crystal	space group	system	method	remark	result
AlN(0001) surface terminated by NH₂ on three quarters of the top Al and by NH₃ on the remaining quarter	-	dicarbonyl(methylcyclopentadienyl)(nitrosyl)molybdenum adsorbed, surface cell area 1.00 nm²	ωB97M-V//r2SCAN+rVV10	not checked against measurements; the polar slab has an unscreened field	molecular adsorption energy (negative if bound) -0.76 eV
wurtzite AlN with La on 8.33% of the cation sites, with the dopants filling adjacent basal planes in turn	-	stress-free, Al44La4N48 cell, single domain	DFT (PBEsol)	not checked against measurements	C11 315 GPa; C12 126 GPa; C13 107 GPa; C33 300 GPa; C44 77 GPa
amorphous InGaZnO₄ quenched at 270 K/ps	-	In atom (neighbours O at 2.04, 2.25 and 2.36 Å; H at 1.92 Å; nearest metal In at 3.30 Å; 1.8 Å from the defect) with the most spin in its sphere at an O vacancy holding one H (charge 0; as H on metal; the missing O was bonded to 2 In and 1 Zn; nearest metals In at 1.8 Å, In at 2.0 Å, In at 2.6 Å, Ga at 3.2 Å and Ga at 3.3 Å)	LAK on r2SCAN geometries	not checked against measurements; a learned potential made the glass; the isotropic part lacks core polarization; this form is never the stable one in HSE06	a_iso(¹¹⁵In) 4319 MHz; weakest principal hyperfine coupling to the indium-115 nucleus 4217 MHz; principal hyperfine parameter A_ii of ¹¹⁵In (second largest in magnitude) 4221 MHz; ¹¹⁵In hyperfine interaction along the principal axis of strongest coupling 4521 MHz
the gas-phase dissociative electron attachment e⁻ + RhOF → RhF⁻ + O	-	-	B2GP-PLYP-D3(BJ)//ωB97X-D3(BJ)	not checked against measurements; a ground state's spin is unsure	0 K thermochemical limit for the reaction 3.07 eV
TiBr → Ti + Br (gas phase)	-	-	PBE0-D3(BJ)//ωB97X-D3(BJ)	not checked against measurements; includes a large, rough spin-orbit shift; a ground state's spin is unsure	bond dissociation energy (BDE) at 0 K 4.08 eV
conversion of surface-bound MoO₂I₂ and AlH₂ into surface-bound AlH₂I and MoO₂I on Mo(110)	-	-	harmonic transition-state theory on rev-vdW-DF2	this method missed its lab check on barriers; no saddle, and the path may rise further	log₁₀(k_1/s⁻¹), forward step, per site with θ = 1 for each adsorbed reactant, T = 200 °C -0.2; log₁₀(k_1/s⁻¹), forward step, per site with θ = 1 for each adsorbed reactant, T = 300 °C 1.9; log₁₀(k_1/s⁻¹), forward step, per site with θ = 1 for each adsorbed reactant, T = 400 °C 3.4
tetragonal polymorph of Hf₀.₅Zr₀.₅O₂ (P42/nmc) with 9.38% of its cation sites taken by Y and 9.38% by P	-	cell and ions relaxed to zero stress, single Hf₁₃Zr₁₃Y₃P₃O₆₄ SQS cell	r2SCAN+rVV10	the tetragonal cell is distorted, and is tetragonal only on average	mean Born dynamical charge of Y 4.01 e; mean Born dynamical charge of Hf 5.22 e; mean Born dynamical charge of Zr 5.32 e; mean Born dynamical charge of P 4.06 e; mean Born dynamical charge of O -2.52 e
antipolar orthorhombic (Pbca) HfO2	-	clamped to the polar phase's (001) plane at -1% biaxial strain, in its own lowest orientation	DFT (PBEsol)	not checked against measurements	shortest pseudocubic lattice parameter 4.968 Å; median of the three pseudocubic lattice parameters 5.069 Å; longest pseudocubic axis 5.176 Å
hydroxylated monoclinic ZrO2(001), with 7.5 bridging OH per nm²	-	reaction O-H* + HfCp(NMe2)3 → O-Hf(C5H5)(NMe2)2* + HNMe2 (first ligand exchange), cell area 1.07 nm²	r2SCAN+rVV10	this method missed its lab check on barriers; crowded by its periodic images; includes a rearrangement after desorption	overall kinetic barrier (largest E_later − E_earlier over all pairs of states, counting desorption) 0.22 eV
Al(110) slab, initially bare, with S surface coverage of 4.4 atoms per square nanometre	-	reaction S(g) → S(surface), 0.90 nm² supercell	r2SCAN+rVV10	this method missed its lab check; a rebuilt layer, which a real surface needn't reach	mean energy change of the reaction on going from zero to this coverage -5.12 eV
Si–O bond scission in aqueous Si(OH)F₂-OSiH₃, a molecular model of SiO₂, by H2O with the aid of H₂SO₄	-	microsolvated by 3 additional H2O, c(preassociated etchant) = 1 mol/L, associative path	LC-ωPBE-D3(BJ)/SMD//B3LYP-D4	this method missed its lab check	ΔG‡ at 25 °C (maximum rise in G from the reactants or any prior minimum) 56.5 kJ mol⁻¹; base-10 logarithm of the per-bond Eyring rate in s⁻¹ at 25 °C and a pre-associated etchant concentration of 1 mol L⁻¹ 2.9
the gas-phase reaction CH3CH2OH + cyclo[OSiH2OSiH2OSiH2] → CH3CH2OSiH2OSiH2OSiH2OH	-	second reactant: a molecular model of a siloxane ring of three Si; surface modeled: silica	PBE0-D3(BJ)//ωB97X-D3(BJ)	not checked against measurements	ΔH of reaction at 298 K -32.7 kJ mol⁻¹
the gas-phase reaction InMe2(dmp) + HF → InMe2F + NMe2Pr	-	dmp: 3-dimethylaminopropyl	CCSD(T)//PBE0-D3(BJ)	not checked against measurements	enthalpy change of the reaction at 298 K -34.4 kJ mol⁻¹
WSi2	I4/mmm	free-standing 0.68 nm thick (110) film, 3 atomic layers, with 5.6 F atoms/nm² adsorbed in an ordered layer on the top face	PBEsol on rescaled r2SCAN geometries	-	DOS at E_F per conductor atom 0.864 states/(eV atom)
bare TiN(100)	-	surface Ti atom (bonded to 5 N, and to O of the adsorbate; 0.1 Å below the adsorbate-free surface's top heavy atom; one of 2 alike) beside the adsorbed product of the step Ru(dmbd)(CO)3 → Ru(dmbd)(CO)2* + CO* (dmbd = 2,3-dimethylbutadiene), coverage 0.86 per nm²	RPBE ΔSCF on r2SCAN+rVV10 geometries	its lab check passed, but had no case like this; its calibration, in a metal, may not carry over; the product may have lower forms	Ti 2p3/2 binding energy (referenced to the Fermi level, calibrated to one measured line) 454.92 eV
H transfer from adsorbed cyclo[CH(SiH₂)CHCHCHCH] to the Si-terminated RhSi(011) surface (MnP type, indexed with b < a < c) to form adsorbed cyclo[CH(SiH)CHCHCHCH]	-	-	RPBE//rev-vdW-DF2	-	forward activation barrier from the adsorbed reactant 0.47 eV